Simulation summary

* ScTi2 (Cmcm): DFT (r2SCAN) interband part of Im ε(ω) at a photon energy of 0.5 eV 52, interband part of Im ε(ω) at a photon energy of 0.75 eV 45, interband part of Im ε(ω) at a photon energy of 1 eV 33, interband part of Im ε(ω) at a photon energy of 1.25 eV 31, interband part of Im ε(ω) at a photon energy of 1.5 eV 30, interband part of Im ε(ω) at a photon energy of 2 eV 24
* triclinic C$_{14}$H$_{16}$F$_{2}$O$_{2}$ (P$\bar{1}$): r2SCAN+rVV10 mean Bader charge on carbon atoms 0.16 e, mean Bader charge on hydrogen atoms 0.09 e, mean Bader charge on oxygen atoms -1.15 e, mean Bader charge on fluorine atoms -0.68 e
* triclinic Cs$_{2}$Li$_{2}$SiSe$_{4}$ (P$\bar{1}$): r2SCAN+rVV10 electron DOS effective mass 0.50 m_0, effective density of states for electrons at T = 300 K 8.8e+18 per cm³, energy offset of the second conduction band from the first 0.65 eV, hole effective mass 2.0 m_0, hole DOS mass m$_{dh}$ 2.1 m_0, valence-band effective DOS at 300 K 7.5e+19 per cm³
* tetragonal BaCu$_{2}$Te$_{2}$ (I4/mmm): r2SCAN+rVV10 mean Bader charge on barium atoms 1.36 e, mean Bader charge on copper atoms 0.23 e, mean Bader charge on tellurium atoms -0.91 e
* tetragonal TaRhPdPt (I$\bar{4}$m2): DFT (r2SCAN) (remark: metallic, and in good metals electrons carry most of the heat) Wiedemann–Franz estimate of κ$_{e}$ at T = 300 K 47 W/m·K, Pugh's ductility index (B/G) 2.40, longitudinal wave speed c$_{L}$ 5.06 km s⁻¹, speed of sound (transverse waves) 2.62 km s⁻¹, average sound speed v$_{avg}$ 2.93 km s⁻¹, Debye temperature T$_{D}$ 353 K, κ$_{L}$,min 0.94 W/m·K
* cubic K$_{4}$ZnPu$_{3}$O$_{12}$ (Im$\bar{3}$m): DFT (r2SCAN) m(Pu) 2.01 Bohr magnetons
* monoclinic CsB$_{7}$O$_{10}$(OH)$_{2}$ (C2/c): DFT (r2SCAN) B$_{0}$ 36 GPa
* monoclinic Ba$_{2}$Pt$_{6}$AlGe (C2/m): DFT (r2SCAN) L* 77, a* value 0.00, CIELAB yellow-blue coordinate b* -2, C* value in CIELAB color space 2